Calculated properties

H on the N site at the 180° domain boundary on the (101̄0) plane in wurtzite AlN, zigzag-type IDB*, defect charge state +2, defect coverage of one per 93 Å² of wall
functional: r²SCAN+rVV10
remark: not checked against measurements; uncorrected for its images' field, which can attract the wall
binding energy to the wall (positive if they attract): 0.534 eV
size of its energy difference between the two domains: 0.000 eV

neutral Co atom interacting with a neutral Rh atom in vacuum, minimum-energy electronic state among those found
functional: scalar-relativistic r²SCAN
energy of the next electron configuration found above the lowest (0.8 Å apart): 0.83 eV
energy of the next electron configuration found above the lowest (0.9 Å apart): 0.75 eV
energy of the next electron configuration found above the lowest (1 Å apart): 0.59 eV
energy of the next electron configuration found above the lowest (1.1 Å apart): 0.47 eV
energy of the next electron configuration found above the lowest (1.2 Å apart): 0.43 eV
energy of the next electron configuration found above the lowest (1.3 Å apart): 0.55 eV

Cl substituting for Si at the (113) twin boundary in C54 TiSi2, one solute atom per 0.72 nm², with a the shortest axis and c the longest
functional: DFT-r2SCAN
remark: not checked against measurements; the fracture surfaces are metastable
Rice-Wang change in the work of separation per solute atom (negative if embrittling) (solute left where the cleavage finds it): -2.69 eV
change in the work of separation per area (solute left where the cleavage finds it): -0.60 J/m²
free-surface segregation energy from a substitutional site in bulk TiSi2 (negative if bound) (solute left where the cleavage finds it): -3.63 eV

amorphous In-Ga-Zn oxide (In:Ga:Zn = 3:1:1), In atom (bonded to 5 O; 2.54 Å from the defect) at interstitial H (charge -1; as a hydroxyl; nearest metals In at 2.4 Å, In at 2.5 Å, In at 2.9 Å, Ga at 2.9 Å and Ga at 3.3 Å)
functional: HSE06 on r²SCAN geometries
remark: such values missed their lab check, which had only other elements; a learned potential made the glass; metals trap two of the electrons, and in HSE06 such forms are almost never as stable as charge +1
quadrupole coupling C_Q of ¹¹⁵In: 423 MHz

amorphous oxide with a metal composition of In:Ga:Zn = 2:2:1, In atom (bonded to 6 O; 2.67 Å from the defect) at interstitial H (charge -1; as a hydroxyl; nearest metals Ga at 2.6 Å, In at 2.6 Å, Ga at 2.6 Å, In at 2.7 Å and Ga at 3.1 Å)
functional: HSE06 on r²SCAN geometries
remark: such values missed their lab check, which had only other elements; a learned potential made the glass; it may ionize in a larger cell; metals trap two of the electrons, and in HSE06 such forms are almost never as stable as charge +1
quadrupole coupling C_Q of ¹¹⁵In: -161 MHz

gaseous Ru(C2Me2)(CO)3⁻, doublet, anion of: (2-butyne)tricarbonylruthenium
functional: ωB97X-D3(BJ)
Hirshfeld charge on the Ru atom: 0.19 e
Hirshfeld charge on the 2-butyne ligand: -0.43 e
least positive Hirshfeld charge on one carbonyl ligand: -0.26 e
most positive Hirshfeld charge on one carbonyl ligand: -0.25 e
Hirshfeld spin population on the Ru atom: 0.53
Hirshfeld spin population on the 2-butyne ligand: 0.14

reaction [Al(H₂O)₆]³⁺ + C₅H₇NO₄²⁻ ⇌ [Al(C₅H₈NO₄)(OH)(H₂O)₄]⁺ + H₂O in aqueous solution, ligand, in any protonation state: L-glutamate
functional: r²SCAN-D4/SMD//B3LYP-D4 with 12 explicit outer waters
remark: the same calculation in ωB97M-V/SMD missed its lab check; the method's mean absolute error on like measurements is 1.9 log units
log10 of the binding constant at 25 °C: 10.3

polar o-ZrO₂ with 6.25% of the cations replaced by Lu and 1.56% of the O sites left vacant as compensation, 0 GPa, Zr₃₀Lu₂O₆₃ quasirandom supercell, single configuration, single domain, 1-axis on the long axis, 3-axis on the polarization vector as defined from cubic fluorite
functional: DFT-PBEsol
remark: not checked against measurements
elastic constant C11: 351 GPa
elastic constant C22: 365 GPa
elastic constant C33: 361 GPa
elastic constant C23: 126 GPa
elastic constant C13: 114 GPa
elastic constant C12: 144 GPa

OH-terminated α-cristobalite SiO₂(101) bearing 4.9 single Si–OH groups per square nanometer, O atom (in C4H10AlO4; bonded to 2 O) of the adsorbed product of the step O-AlMe(OiPr)* + O3 → O-Al(OiPr)(OOOMe)* (earlier: AlMe2(OiPr) monomer binds at O-H and loses Me as CH4), surface coverage 0.61 nm⁻²
functional: r²SCAN on r²SCAN+rVV10 geometries
remark: the product may have lower forms
Bader charge of O (ground state): -0.06 e

breaking of the Ga-N bond in a cluster model of GaN, Ga(OH)₂(H₂O)-NH₂, on reaction with HF in the aqueous phase, 3 additional explicit H₂O, etchant at 1 mol L⁻¹, path starting with binding of the new group at the metal center
functional: ωB97M-V/C-PCM//B3LYP-D4
remark: this method missed its lab check; the change with temperature is unreliable; the metal has fewer neighbors than in many solids, so may react far more easily than its film; the metal may hold too few waters; ωB97M-V's barriers on metals are below measured ones
log10 of the Eyring rate per bond in s⁻¹ (80 °C, 1 mol/L of etchant): 6.9

Langmuir–Hinshelwood step MoH* + H* → Mo* + H₂* on Si-terminated tetragonal MoSi₂(112)
functional: optB88-vdW//rev-vdW-DF2
remark: the same calculation in rev-vdW-DF2 missed its lab check; probably too high; only an estimate, as no saddle converged
activation barrier from the separately adsorbed reactants: 0.87 eV

adsorbate-free Co (0001) facet, surface Co atom (bonded to 9 Co, and to O of the adsorbate; 0.1 Å above the adsorbate-free surface's top heavy atom; one of 3 alike) beside reacted MoO2Cl2 (split into ClMoO2 (on Co) and Cl (on Co)), surface coverage 1.19 nm⁻²
functional: r²SCAN+rVV10
remark: other products may be lower
shortest bond length Co-Co: 2.43 Å
longest bond length Co-Co: 2.50 Å
bond length Co-O (to the adsorbate): 2.18 Å

the gas-phase dissociative electron attachment e⁻ + SiH(OSiH3) → SiH + SiH3O⁻
functional: CCSD(T)//ωB97X-D3(BJ)
remark: not checked against measurements
thermochemical threshold energy at 0 K: 2.07 eV

unsupported w-AlN(101̄0) film (P6_3mc, 6 cation layers), 2×1 in-plane cell, uptake of 2 H₂O per face per 31 Å²
functional: one-shot HSE06 on r²SCAN+rVV10 orbitals and geometries
remark: not checked against measurements; sensitive to the arrangement of H; the k-mesh can miss a band edge
electron affinity (from the bulk band edge, mean of both faces): 2.03 eV

ordered Hf₀.₅Zr₀.₅O₂ (No. 2), Cu dopant on a Hf site, ordered phase of the alloy
functional: DD-RSH-CAM
remark: a further charge may be stable; this method missed its lab check
lowest stable charge: -3 e

Ir_2 on clean MgO(100), most stable of the structures adsorbed flat
functional: r²SCAN+rVV10
shortest Ir-Ir distance within the cluster: 2.31 Å
shortest distance to a surface O atom: 2.06 Å
net Bader charge on the cluster: -0.55 e
net Hirshfeld spin moment on the cluster: 3.6 μB
adhesion energy against the free cluster frozen in this shape (positive if bound): 2.73 eV